Computed values

r2SCAN+D3(BJ)-ATM gives Zr3C2N (P63/mcm) (remark: doubtful: it includes the strain energy of another functional's geometry) an energy relative to the P6322 ordering of -16.98 meV atom⁻¹.